Formula & Case & Theory & Length of the new O-Si bond in the product [Å] \\
\hline
Cl-terminated α-cristobalite SiO2(101) (4.9 Cl/nm²) & reaction MoOCl4 → MoOCl4(Cl)* (in which the surface's Si-Cl bond parts, with what it took from the surface in brackets), surface cell area 1.63 nm² & r²SCAN+rVV10 & 1.64 \\